Simulation summary

WB3P5 [P63mc, #186], compare: mixture | LDA | volume V calculated within the local density approximation (LDA): 12.76 Å³ per atom | energy of formation ΔE_f (DFT-LDA): -0.432 eV per atom
NbAl4 intermetallic [P4/nmm, #129], compare: mixture | LDA | volume V calculated within the local density approximation (LDA): 15.46 Å³ per atom | energy of formation ΔE_f (DFT-LDA): -0.320 eV per atom
copper scandium aluminum oxide (Cu3ScAl4O12) [Im-3, #204], compare: mixture | LDA | volume V calculated within the local density approximation (LDA): 8.53 Å³ per atom | energy of formation ΔE_f (DFT-LDA): -2.455 eV per atom
lithium cobalt oxide (Li4CoO4) [Cmcm, #63], compare: mixture | LDA | volume V calculated within the local density approximation (LDA): 9.13 Å³ per atom | energy of formation ΔE_f (DFT-LDA): -1.783 eV per atom | LDA max. site moment: 2.74 Bohr magnetons